Calculations on Ag1 Bi2 S6 Ta1 in #4 with r2SCAN+rVV10 yield a total magnetic moment per atom of 0.0 μB/atom.